Simulation summary

Zn₂Sr₂Sb₂O (P6₃/mmc, no. 194); r2SCAN+D3(BJ)-ATM; volume: 23.8 Å3/atom
Zr₂CaSeO₈ (Cmmm, no. 65); PBEsol; lowest zone-centre optic mode frequency (negative when imaginary): 88.76 cm^-1; orientationally averaged electronic relative permittivity ε_r,∞: 4.801; isotropically averaged refractive index n(λ → ∞): 2.191